First-principles data

1. OH-passivated 4H-SiC(0001) (one Si–OH bond per topmost Si), reaction O-H* + Hf(MeCp)2Me(OMe) → O-Hf(MeCp)2Me* + MeOH (Hf(MeCp)2Me(OMe) = methoxo(methyl)bis(methylcyclopentadienyl)hafnium), A = 0.98 nm² per cell: HSE06-D3(BJ)//r2SCAN+rVV10 (remark: not checked against measurements; on the hexagonally stacked one of this polytype's two terraces) reaction energy between isolated reactants and isolated products 0.52 eV
2. clean TiN(100) surface, bis(acetylacetonato)dicarbonylruthenium adsorbed on a full inhibitor layer of bis(dimethylamino)dimethylsilane (bound by SiMe2(NMe2)2 → SiC4H12N* + C2H6N*; 1.1 per nm²), less one molecule per cell,, A = 1.78 nm² per cell: transition-state theory on optB88-vdW//r2SCAN+rVV10 (remark: not checked against measurements; with estimated vibrations) Arrhenius activation energy of molecular desorption at 250 °C 4.12 eV, common logarithm of k_des in s⁻¹ for the molecularly adsorbed species leaving intact at 150 °C -27.0, common logarithm of k_des in s⁻¹ for the molecularly adsorbed species leaving intact at 250 °C -17.6, common logarithm of k_des in s⁻¹ for the molecularly adsorbed species leaving intact at 350 °C -11.3
3. a-HfO2 slab with 6.7 surface OH per nm², tetraisopropoxohafnium adsorbed on a full inhibitor layer of (dimethylamino)trimethylsilane (bound by SiMe3(NMe2) + H* → SiC3H9* + C2H7N; 2.5 per nm²), less one molecule per cell,, supercell area 1.19 nm², p_gas = 10 Pa: transition-state theory on optB88-vdW//r2SCAN+rVV10 (remark: not checked against measurements; one patch of a glass that a learned potential made; with estimated vibrations) log10(equilibrium coverage) of the molecularly adsorbed species at 250 °C, as a fraction of sites and with reactions neglected -1.6
4. Ru(0001)-(2×2)-O (0.25 ML, hcp sites), bis(ethylcyclopentadienyl)ruthenium adsorbed on a full inhibitor layer of (dimethylamino)trimethylsilane (bound by SiMe3(NMe2) → SiC3H9* + C2H6N*; 1.1 per nm²), less one molecule per cell,, A = 1.76 nm² per cell: rev-vdW-DF2//r2SCAN+rVV10 (remark: not checked against measurements) energy of molecular adsorption, with negative values meaning bound -1.21 eV